Calculations on BaSn₅ in P6/mmm (r2SCAN structure) with r²SCAN + spin-orbit coupling + Boltzmann transport with a constant relaxation time (remark: the same calculation in r2SCAN missed its lab check on Hall coefficients for a constant mean free path; so anisotropic that a polycrystal's value can lie far from the mean) yield an ordinary RH (B ∥ a, B → 0, 295 K) of 2.83 ×10⁻¹⁰ m³/C, a low-field ordinary Hall coefficient RH at 295 K for B ∥ c of -0.757 ×10⁻¹⁰ m³/C and a direction-averaged ordinary low-field Hall coefficient RH at 295 K (negative for electrons) of 1.64 ×10⁻¹⁰ m³/C.

Calculations on EtSH adsorbed on hydroxylated monoclinic HfO2(-111), with 2.3 terminal OH and 2.3 bridging OH per nm² (coverage 0.76 per nm², intact) with RPBE-D3//r²SCAN+rVV10 (remark: not checked against measurements) yield a ΔE_ads (negative means binding) of -0.96 eV.

Calculations on an O atom (bonded to 1 Si at 1.62 Å, 1 Zn at 2.18 Å and 1 In at 2.20 Å; 0.6 Å into the amorphous InGaZnO4 from the interface) in a stack of a-SiO₂-coated a-InGaZnO₄ with PBEsol ΔSCF on HSE06 geometries (remark: atoms' shifts narrowly missed their lab check; one small model of the interface) yield an O 1s XPS peak shift towards higher binding energy from the average position inside the amorphous InGaZnO₄ of 0.25 eV, an initial-state O 1s CLS (vs. a-InGaZnO₄ interior average) of -0.42 eV and a final-state part of the O 1s CLS (vs. a-InGaZnO₄ interior mean) of 0.67 eV.

Calculations on the aqueous cleavage of the Si-Si bond of SiH2(OH)-SiH2PH2 (a cluster model of phosphorus-doped silicon) by water (3 further explicit waters, in pure water, direct path with no adduct) with B3LYP-D4/C-PCM (remark: this method missed its lab check) yield a Gibbs free energy at 25 °C of the upper point relative to the lower point (points taken from the ωB97M-V barrier) of 114.9 kJ mol⁻¹.

Calculations on the gas-phase dissociative electron attachment e⁻ + SF4Cl → SF4 + Cl⁻ with CCSD(T)//ωB97X-D3(BJ) (remark: not checked against measurements) yield a 0 K thermochemical threshold energy of -3.41 eV.

Calculations on Al on B's site in TiB2 in P6/mmm with r2SCAN yield a q_Bader(Al) of 1.73 e, an atomic magnetic moment of aluminum of 0.0 μ_B, a relaxation volume of 11.5 Å3, a nearest Al–B separation of 1.94 angstrom and a nearest Al–Ti separation of 2.45 angstrom.

With PBE0-D3(BJ)//ωB97X-D3(BJ), we obtain for the gas-phase dissociative electron attachment e⁻ + AlCl(OtBu) → Al(OtBu) + Cl⁻ (remark: not checked against measurements) a 0 K thermochemical threshold energy of -0.43 eV.

Calculations on SiH4 adsorbed on Si₀.₅Ge₀.₅(100)(2×1) at 1 ML Cl coverage (one Cl on each dimer atom) (1.22 nm² cell, gas at 10 Pa) with transition-state theory on optB88-vdW//r²SCAN+rVV10 (remark: not checked against measurements; one random arrangement of the alloy) yield a log10 of the fractional coverage of physisorbed or chemisorbed intact molecules in equilibrium with the gas at 250 °C, not counting reactions of -7.7.

With r2SCAN, we obtain for ZnO (space group P6_3mc) doped with 5.9×10²⁰ cm⁻³ of Zr replacing 1.39% of the Zn atoms (periodic array of neutral dopants, at the undoped r2SCAN lattice, no spin-orbit coupling) (remark: not checked against measurements) an εF − εc for rigid undoped-host bands at matched electron concentration of 1.216 eV and a DOS(EF) of the pristine host under equivalent rigid-band electron doping of 2e+21 per eV per cm³.

Calculations on a lattice Al atom given an initial recoil energy in Al₂O₃ (corundum structure, bonded to 6 O, 190-atom cell at 0 K, kicked about 3° off [0001], 46° from pointing at a bonded neighbour, on a line that passes 0.1 Å from the Al atom 2.6 Å ahead) with r²SCAN molecular dynamics yield a greatest distance of the primary recoil atom from its original site for an initial kinetic energy of 4.8 eV of 0.62 angstrom, a greatest distance of the primary recoil atom from its original site for an initial kinetic energy of 8.29 eV of 0.80 angstrom, a greatest distance of the primary recoil atom from its original site for an initial kinetic energy of 14.3 eV of 1.01 angstrom, a greatest distance of the primary recoil atom from its original site for an initial kinetic energy of 17.2 eV of 1.10 angstrom, a greatest distance of the primary recoil atom from its original site for an initial kinetic energy of 20.6 eV of 1.20 angstrom and a greatest distance of the primary recoil atom from its original site for an initial kinetic energy of 24.8 eV of 1.30 angstrom.

With ωB97M-V without VV10//ωB97X-D3(BJ), we obtain for gaseous GaMe(O2CH) (name: (formato)(methyl)gallium) (remark: not checked against measurements) a static isotropic electronic polarizability α_iso of 9.50 Å3.

With HSE06 on r²SCAN geometries, we obtain for an O atom (bonded to 1 In and 2 Ga; to 2 In and 2 Ga without the defect; 2.54 Å from the defect) at an O vacancy (charge +2; the missing O was bonded to 1 In and 3 Ga; nearest metals In at 2.0 Å, Ga at 2.3 Å, Ga at 2.5 Å, Ga at 2.6 Å and Ga at 2.9 Å) in a-In-Ga-O (cation ratio In:Ga = 1:1) (remark: such values missed their lab check; a learned potential made the glass) a ¹⁷O QCC (C_Q) of -3.98 MHz.